{"compound": "InGaZnO4 in a low-density amorphous state at 5.24 g/cm³", "system": "O atom (bonded to 2 Ga and 1 Zn at 1.82 to 1.97 Å), quenched, defect-free, sample ID 8", "method": "r2SCAN with semicore states", "remark": "such values missed their lab check; a learned potential made the glass", "¹⁷O C_Q [MHz]": 4.68}
{"compound": "Ga-Zn-O in the amorphous phase (Ga:Zn at. ratio 1:1)", "system": "O atom (bonded to 2 Ga and 1 Zn; 2.93 Å from the defect) at an O vacancy holding one H (charge -1; as H on metal; the missing O was bonded to 2 Ga and 1 Zn; nearest metals Ga at 1.9 Å, Zn at 1.9 Å, Ga at 2.4 Å, Zn at 3.2 Å and Ga at 3.3 Å)", "method": "HSE06 on r2SCAN geometries", "remark": "such values missed their lab check; a learned potential made the glass; metals trap two of the electrons, and in HSE06 such forms are almost never as stable as charge +1", "¹⁷O C_Q [MHz]": 3.94}
{"compound": "amorphous HfO2 and amorphous SiO2 between TiN(001) electrodes with 1.7 more O per nm²", "system": "O atom (bonded to 3 Hf at 2.05 to 2.25 Å; 2.8 Å from the defect's centre; 4.3 Å into the amorphous HfO2 from the electrode's outer plane) at N on O's site (2.0 Å into the amorphous HfO2 from the electrode's outer plane) in a stack", "method": "LAK ΔSCF on r2SCAN geometries", "remark": "atoms' shifts narrowly missed their lab check; one small model of the interface", "O 1s CLS vs. the same atom with the defect absent [eV]": -0.18}
{"compound": "reaction Ru(cymene)(chd)* → Ru(cyclo[CH2CHCHCHCHCH])(cymene)* + H* on Ru(0001) precovered with 10.1 H per nm²", "system": "1.59 nm² cell, chd: 1,3-cyclohexadiene, cymene: p-cymene", "method": "rev-vdW-DF2", "remark": "this method missed its lab check on clean surfaces' barriers; the search may have missed a lower arrangement of the layer", "energy barrier for the surface reaction from the adsorbed initial state [eV]": 0.65, "transition-state destabilization relative to the clean surface, both energies referenced to the gas (positive = less stable) [eV]": 0.28}
{"compound": "the gas-phase dissociative electron attachment e⁻ + SiH2Ph → SiHPh⁻ + H", "method": "r2SCAN-D4//ωB97X-D3(BJ)", "remark": "not checked against measurements", "thermochemical threshold at 0 K [eV]": 1.65}
{"compound": "a-Al2O3 with F coverage of 7.2 nm⁻²", "system": "C atom (bonded to 3 H and C; one of 2 alike) of intact adsorbed acetylacetone (enol), surface coverage 0.90 nm⁻²", "method": "r2SCAN on r2SCAN+rVV10 geometries", "remark": "one small patch, and a learned potential made the glass; the surface is metastable, as it has a lower form", "ground-state partial charge on C from Bader analysis [e]": -0.02, "Bader atomic charge q(C) in the core-hole final state, hole charge counted [e]": -1.11, "ΔN_Bader of the adsorbate (core-hole state minus ground state, overestimates charge transfer)": 0.06, "initial-state ΔBE(C 1s) range across like atoms (max − min) [eV]": 0.24}
{"compound": "gaseous Ru(Me-amd)2(CO)2", "system": "name: dicarbonylbis(N,N'-dimethylacetamidinato)ruthenium", "method": "ωB97X-D3(BJ)", "smallest N–Ru–N bond angle [deg]": 62, "maximum N–Ru–N valence angle [deg]": 152}
{"compound": "Σ13 (320)[001] STGB in CsCl-type RhAl", "method": "DFT (PBEsol)", "remark": "not checked against measurements", "work of separation into two free surfaces [J/m^2]": 3.02}
{"compound": "AlMe2Cl adsorbed on Si(100)-(2×1), with one Br on each dimer atom", "system": "coverage 0.85 per nm², intact", "method": "CCSD(T)-corrected RPA+rSE//r2SCAN+rVV10", "remark": "not checked against measurements; counts from the monomer, though the vapour can be largely dimers; at best metastable, as a reacted form is lower in r2SCAN+rVV10", "ΔE_ads (negative means binding) [eV]": -0.43}
{"compound": "atomic oxygen on Ir(111)", "system": "O at 1.7 at./nm², strongest binding site", "method": "rev-vdW-DF2", "height of O relative to the top atomic plane of the clean surface [Å]": 1.32, "nearest-neighbor O–Ir distance [Å]": 2.06, "Bader effective charge of O [e]": -0.73}
{"compound": "wurtzite-type Al0.67Sc0.33N(0001) capacitor with N-terminated TiN(111) electrodes at zero bias", "system": "8-cation-layer film, minority cations ordered in zigzag chains, NaCl-type TiN electrodes strained to the film's lattice, monodomain, sharp interfaces", "method": "PBEsol on r2SCAN+rVV10 geometries", "remark": "the same calculation in r2SCAN+rVV10 missed its lab check; the electrode is strained by up to 5.6%; includes any change in the interface's bonding", "ΔΦB for electrons (P away from electrode − P toward electrode) [eV]": -0.02}
{"compound": "gas-phase reaction BiMe2Ph → BiMe2 + Ph", "method": "PBE0-D3(BJ)", "Bi-L bond length in the reactant (L = leaving ligand, bound through C) [Å]": 2.242, "sum of Wiberg-Mayer bond orders to the leaving ligand": 0.90, "relaxed force constant of the bond that breaks [N/m]": 193, "q_Bader(leaving ligand) in the reactant [e]": -0.36, "De (frozen fragment geometries) [kJ/mol]": 277}
{"compound": "amorphous mixed oxide of indium, gallium and zinc in the atomic proportions 2:2:1", "system": "O atom (bonded to 1 In, 2 Ga and 1 Zn at 1.82 to 2.30 Å), quenched, defect-free, sample ID 4", "method": "r2SCAN meta-GGA", "remark": "such values missed their lab check; a learned potential made the glass", "¹⁷O C_Q [MHz]": -3.65, "asymmetry parameter η of the electric field gradient tensor": 0.64}
{"compound": "HfO2", "space_group": "Pca21", "system": "vacancy of O, charge +1, spin 1/2, on the O site with 3 Hf at a mean 2.10 Å, about C1 symmetry, nucleus: Hf with 6 O at 2.03 to 2.18 Å, 3.9 Å from the atom with the most spin", "method": "HSE06 hybrid DFT", "remark": "hardly checked against measurements for such a metal; the electron may be partly the host's own; the orbital term is left out, and may be large; the isotropic part lacks core polarization", "smallest-magnitude principal value of the ¹⁷⁷Hf hyperfine tensor [MHz]": 88.1, "principal component of A(¹⁷⁷Hf) with the second-largest magnitude [MHz]": 89.5, "¹⁷⁷Hf principal hyperfine coupling constant (largest in magnitude) [MHz]": 112}
{"compound": "gas-phase protolysis MoO2Br2 + CH3CH(CH3)OH → MoO2(CH3CH(CH3)O)Br + HBr", "method": "r2SCAN-D4//ωB97X-D3(BJ)", "remark": "the same calculation in ωB97M-V missed its lab check on transition metals' reaction enthalpies", "ΔH_rxn at 298 K [kJ/mol]": -2.3}
{"compound": "rutile modification of TiO2", "system": "50% of the full epitaxial strain for a RhO2 substrate applied to a (111) film, C2/m symmetry, ideal rutile axes ordered a ≤ b", "method": "DFT-LDA", "remark": "not checked against measurements; its symmetry isn't settled", "lattice parameter along the a axis [Å]": 4.520, "unit-cell edge length b [Å]": 4.520, "lattice constant c [Å]": 2.935, "volume per f.u. [Å3]": 29.98, "maximum deviation of the cell angles from 90° [deg]": 0.8}